DFT results

Task: estimate the HSE06-D3(BJ)//r²SCAN+rVV10 result for aniline adsorbed on amorphous Si3N4 with F and NH surface densities of 4.3 and 4.3 nm⁻², respectively (1.16 nm² supercell) (remark: not checked against measurements; one patch of a glass that a learned potential made; the slab has a lower form).
Answer: molecular adsorption energy (negative if bound) -1.01 eV

Task: estimate the optB88-vdW//r²SCAN+rVV10 result for tetrakis(dimethylamido)hafnium adsorbed on a full inhibitor layer of trichloro(propyl)silane (bound by Si(nPr)Cl3 → SiC3H7* + 3 Cl*; 1.3 per nm²) on bare W(110) surface (1.48 nm² supercell) (remark: not checked against measurements; the inhibitors move aside, over an unknown barrier).
Answer: molecular adsorption energy (negative if bound) -1.44 eV

Task: estimate the optB88-vdW//r²SCAN+rVV10 result for tricarbonyl(trimethylenemethane)ruthenium adsorbed on a full inhibitor layer of hexafluoroacetylacetone (enol) (bound by Hhfac → C5HO2F6* + ½ H2; 2.8 per nm²), less one molecule per cell, on pristine (100) surface of TiN (1.78 nm² supercell) (remark: not checked against measurements; its electronic state is in doubt).
Answer: molecular adsorption energy (negative if bound) -0.80 eV

Q: What does optB88-vdW//r²SCAN+rVV10 give for tricarbonyl(trimethylenemethane)ruthenium adsorbed on a full inhibitor layer of butanethiol (bound by BuSH + OH* → C4H9S* + H2O; 3.1 per nm²), less one molecule per cell, on a-Ta2O5 with an OH site density of 4.7 sites/nm² (1.27 nm² supercell) (remark: not checked against measurements; one patch of a glass that a learned potential made; the slab has a lower form)?
A: The molecular adsorption energy (negative if bound) is -1.25 eV.

Q: What does rev-vdW-DF2//r²SCAN+rVV10 give for bis(cyclopentadienyl)ruthenium adsorbed on a full inhibitor layer of butanethiol (bound by BuSH → C4H9S* + ½ H2; 5.7 per nm²) on bare Ru(0001) surface (1.57 nm² supercell) (remark: not checked against measurements)?
A: The molecular adsorption energy (negative if bound) is -0.52 eV.

Task: estimate the rev-vdW-DF2//r²SCAN+rVV10 result for MoF6 adsorbed on Al2O3 (amorphous, bare surface) (1.11 nm² supercell) (remark: this method missed its lab check on desorption; one patch of a glass that a learned potential made; the adsorbed molecule has a nearly broken bond).
Answer: molecular adsorption energy (negative if bound) -2.16 eV

Q: What does optB88-vdW//r²SCAN+rVV10 give for tetrakis(dimethylamido)hafnium adsorbed on a full inhibitor layer of butanethiol (bound by BuSH → C4H9S* + H*; 0.7 per nm²) on dried amorphous SiO2 surface exposing strained Si sites (free OH density 1.4 nm⁻²) (1.45 nm² supercell) (remark: not checked against measurements; one patch of a glass that a learned potential made; the slab has a lower form)?
A: The molecular adsorption energy (negative if bound) is -2.19 eV.

Task: estimate the rev-vdW-DF2//r²SCAN+rVV10 result for Mo(CO)6 adsorbed on a full inhibitor layer of 1-hexyne (bound by BuCCH → C6H9* + ½ H2; 5.9 per nm²), less one molecule per cell, on bare Mo(110) surface (1.54 nm² supercell) (remark: not checked against measurements).
Answer: molecular adsorption energy (negative if bound) -0.34 eV

Task: estimate the rev-vdW-DF2//r²SCAN+rVV10 result for tetrakis(dimethylamido)hafnium adsorbed on a full inhibitor layer of 3-hexyne (bound by hexyne → C6H9* + H*; 2.6 per nm²), less one molecule per cell, on clean C54-TiSi2(001) (1.57 nm² supercell) (remark: not checked against measurements; the slab has a lower form).
Answer: molecular adsorption energy (negative if bound) -1.64 eV

Q: What does r²SCAN+rVV10 give for HfCl4 adsorbed on a full inhibitor layer of ethanol (bound by EtOH → C2H5O* + ½ H2; 4.2 per nm²), less one molecule per cell, on bare Pt(111) surface (1.67 nm² supercell) (remark: not checked against measurements)?
A: The molecular adsorption energy (negative if bound) is -1.87 eV.

Q: What does rev-vdW-DF2//r²SCAN+rVV10 give for H2 adsorbed on a full inhibitor layer of butylphosphonic acid (bound by BuPO3H2 + OH* → PC4H10O3* + H2O; 3.4 per nm²) on a-TiO2 with an OH site density of 4.1 sites/nm² (1.46 nm² supercell) (remark: r2SCAN+rVV10 missed its lab check on layers' densities and losses; one patch of a glass that a learned potential made)?
A: The molecular adsorption energy (negative if bound) is -0.10 eV.

Q: What does optB88-vdW//r²SCAN+rVV10 give for H2O adsorbed on a full inhibitor layer of CF3COOH (bound by CF3COOH + OH* → C2O2F3* + H2O; 4.2 per nm²) on amorphous HfO2 with 6.7 OH per nm² (1.19 nm² cell) (remark: r2SCAN+rVV10 missed its lab check on layers' densities and losses; one patch of a glass that a learned potential made)?
A: The molecular adsorption energy (negative if bound) is -1.19 eV.

Task: estimate the ωB97M-V//r²SCAN+rVV10 result for H2 adsorbed on a full inhibitor layer of acetylacetone (enol) (bound by Hacac + OH* → C5H7O2* + H2O; 3.0 per nm²) on hydroxylated monoclinic ZrO2(-111), with 4.5 bridging OH per nm² (1.33 nm² cell) (remark: r2SCAN+rVV10 missed its lab check on layers' densities and losses).
Answer: molecular adsorption energy (negative if bound) -0.10 eV

Task: estimate the rev-vdW-DF2//r²SCAN+rVV10 result for tetrakis(dimethylamido)hafnium adsorbed on a full inhibitor layer of pyrrole (bound by pyrrole → C4H4N* + ½ H2; 4.0 per nm²), less one molecule per cell, on bare Cu(111) surface (1.48 nm² supercell) (remark: not checked against measurements; the inhibitors move aside, over an unknown barrier).
Answer: molecular adsorption energy (negative if bound) -0.96 eV

Task: estimate the r²SCAN+rVV10 result for HfCl4 adsorbed on a full inhibitor layer of butylphosphonic acid (bound by BuPO3H2 + OH* → PC4H10O3* + H2O; 5.6 per nm²) on OH-covered Cu2O(100) (5.6 bridging OH per nm²), a model for native Cu oxide (1.43 nm² supercell) (remark: not checked against measurements).
Answer: molecular adsorption energy (negative if bound) -0.32 eV